Calculated properties

formula; space group; case; theory; remark; common logarithm of the equilibrium S-to-host atom ratio in solid solution at 100 °C; common logarithm of the equilibrium S-to-host atom ratio in solid solution at 400 °C; common logarithm of the equilibrium S-to-host atom ratio in solid solution at 800 °C
titanium monosilicide; Pnma, orthorhombic; sulfur interstitial defect (S_i), S2 partial pressure of 1 bar, provided no compound precipitates; r2SCAN; not checked against measurements; -38.7; -23.8; -16.9
tungsten carbide; P-6m2, hexagonal; sulfur interstitial defect (S_i), S on the C site with the host atom pushed off it, p(S2) = 1 bar, assuming no compound formation; r2SCAN; not checked against measurements; -77.7; -45.2; -30.1
purple plague; Fm-3m, cubic; sulfur interstitial defect (S_i), S pushes one Au aside and takes its lattice position, H2S/H2 atmosphere at 1 bar of each gas, barring compound formation; RPBE on rescaled r2SCAN geometries; "not checked against measurements; the lowest interstitial has a host atom off its site, which may take a high barrier to reach; in the undisturbed crystal it would dissolve less, bind to vacancies more strongly and perhaps move faster"; -30.6; -17.8; -11.7
cobalt monosilicide; P2_13, cubic; sulfur interstitial defect (S_i), H2S and H2 partial pressures of 1 bar each, compound formation neglected; RPBE on rescaled r2SCAN geometries; "not checked against measurements; the small cell strains the interstitial, raising its energy"; -92.7; -52.6; -33.9